DFT results

a W vacancy near the interface of h-BN on monolayer WSe2, 3.2 Å into the monolayer WSe2 from interface 2, at a site bonded to 6 Se by r2SCAN+rVV10 (remark: one site in one model; shallow levels aren't counted; includes a wider rearrangement of the stack; the carrier is trapped on other atoms nearby) → thermodynamically stable charge state for a Fermi energy at the VBM of single-layer WSe2 0.00 e, ground-state defect charge q with εF at the monolayer WSe2 conduction-band minimum -2 e
amorphous Ga-Zn mixed oxide with a molar Ga-to-Zn ratio of 2:1, O atom (bonded to 2 Ga and 1 Zn at 1.83 to 2.00 Å), melt-quench model no. 5, without defects by LAK on r2SCAN geometries (remark: such values missed their lab check; a learned potential made the glass) → ¹⁷O QCC (C_Q) 4.84 MHz
interstitial H in amorphous In2O3 (in cells of 150 atoms), -1 charge state, OH with O bonded to In×3 (2.12/2.13/2.31 Å), d(H···O) = 1.63 Å to the next O by r²SCAN (remark: a learned potential made the glass; this method's wavenumbers just missed their lab check) → O-H stretching mode frequency (harmonic) 3102 cm⁻¹, O–H bond distance 0.994 angstrom, Bader charge on H 0.61 e
ZnS in the cubic F-43m structure with 3.12% of the S atoms replaced by I (8.0×10²⁰ cm⁻³), periodic dopants in charge state q = 0, undoped lattice parameters from r2SCAN, w/o SOC by TASK on r2SCAN geometries (remark: the same calculation in HSE06 missed its lab check) → rigid-band blue shift of the absorption edge of the undoped host at the same electron density 0.983 eV, optical effective mass for the same electron doping modeled by a rigid Fermi-level shift in the undoped host 0.488 m_0, unscreened plasma energy Ep for an equal density of conduction electrons in the frozen band structure of the undoped crystal 1.50 eV
GaN (gallium nitride), iridium interstitial, charge 0, spin 1/2, about Cs symmetry, nucleus: Ga with 4 N at 1.88 to 1.96 Å, 3.63 Å from the atom with the most spin, mean of 2 alike by DD-PBE0 on HSE06 geometries → ⁶⁹Ga nuclear quadrupole coupling eQV_zz/h -10.2 MHz, atomic spin population (Voronoi partitioning) 0.007 electrons
homogeneous gas-phase protolytic reaction between SiHFI2 and HF producing SiF2I2 and H2 by ωB97M-V//ωB97X-D3(BJ) → 298 K reaction enthalpy -130.3 kJ mol⁻¹, free enthalpy of reaction ΔrG at 100 °C and 1 bar -118.9 kJ mol⁻¹, free enthalpy of reaction ΔrG at 200 °C and 1 bar -116.1 kJ mol⁻¹, free enthalpy of reaction ΔrG at 300 °C and 1 bar -113.5 kJ mol⁻¹, free enthalpy of reaction ΔrG at 400 °C and 1 bar -111.0 kJ mol⁻¹
amorphous In-Ga oxide (In:Ga = 1:2), Ga atom (bonded to 4 O; to 5 O without the defect; 2.52 Å from the defect) at an O vacancy (charge +2; the missing O was bonded to 1 In and 2 Ga; nearest metals In at 2.4 Å, Ga at 2.5 Å, Ga at 2.6 Å, Ga at 2.8 Å and Ga at 3.2 Å) by HSE06 on r2SCAN geometries (remark: such values missed their lab check; a learned potential made the glass; includes a lasting rearrangement of the glass) → ⁷¹Ga quadrupole coupling constant (C_Q) 24.6 MHz
individual C atom on an unsupported graphene layer without defects by RPBE-D3(0) on r2SCAN+rVV10 geometries (remark: barely checked against measurements) → E_ads at the preferred site (vs. isolated atom, > 0 if bound) 1.13 eV
initially bare α-MoO3(010), after replacing 3.1 O per nm² by S, lateral cell area of 1.29 nm² by HSE06//r2SCAN+rVV10 (remark: the slab may be too thin) → valence-band maximum (VBM) of the upper half-slab on the absolute vacuum scale -8.24 eV, conduction band edge of the slab's upper half on the absolute (vacuum) scale -5.58 eV
Si(100)-2×1 saturated with one OH and one H per dimer (OH groups aligned on one side of the row), band of the bend of OH bonded to Si (mixed with the Si-O stretch of OH bonded to Si; motion of the slab's own bonds; 4 modes per cell), lateral cell size 1.2 nm² by r2SCAN+rVV10 (remark: not checked against measurements) → surface-normal component of the infrared intensity per cell 66 km/mol
MgO (magnesium oxide), vacancy-mediated carbon diffusion on the oxygen sublattice, path: the lowest for long-range travel, charge -2 by GGA-PBEsol (remark: not checked against measurements) → migration barrier Em 4.18 eV
nitrided SiO2 on the (11-20) face of 4H-SiC, N atom (bonded to 1 H at 1.03 Å and 3 Si at 1.83 to 1.90 Å; bonded to the added H; 0.8 Å into the 4H-SiC from the interface) at interstitial H (charge +1; at the interface) in a stack by HSE (remark: one small model of the interface) → ground-state N partial charge from intrinsic atomic orbitals -0.89 e
gas-phase dissociative electron attachment e⁻ + Sn(hmds)(OH) → Sn(hmds) + OH⁻, hmds: bis(trimethylsilyl)amido by PBE0-D3(BJ)//ωB97X-D3(BJ) (remark: not checked against measurements) → thermochemical threshold at 0 K 2.29 eV
yttrium and tantalum co-doped o-HfO2 (Pbcn), dopant contents 6.25% Y and 6.25% Ta of cation sites, lattice-matched to the polar phase's (001) plane under -2% biaxial strain, own minimum-energy orientation, cation disorder from a single Hf28Y2Ta2O64 SQS by HSE06 on r2SCAN+rVV10 geometries (remark: not checked against measurements) → highest occupied electronic level measured from that of the polar Pca2_1 film, with energies lined up at the anions -0.40 eV, ΔEC relative to the polar Pca21 film (aligned at the anions) 0.15 eV
AlN (aluminum nitride), iron interstitial, neutral charge state, spin magnetic moment 2 μB by PBEsol (partly with r2SCAN force constants) + T-matrix (remark: not checked against measurements; leaves out scattering by the defect's spin or reorientation) → frequency of the lowest phonon-scattering resonance, sharp or broad, determined from scattering phase shifts 3.4 THz
Ru(EtCp)2 adsorbed on Al-terminated RuAl(100) precovered with 13.6 H per nm², simulation cell of 1.61 nm² in the surface plane by rev-vdW-DF2 (remark: this method missed its lab check on clean surfaces) → Ead (negative = bound) -1.61 eV